Simulation summary

We ran r²SCAN+rVV10 on C₁₁H₁₃NO₃ (P2₁, monoclinic) and found that its hole effective mass at 4° from the normal to the bc plane is 4.8 m₀, its m*h,b is 5.5 m₀ and its mh* (4° from c) is 26 m₀.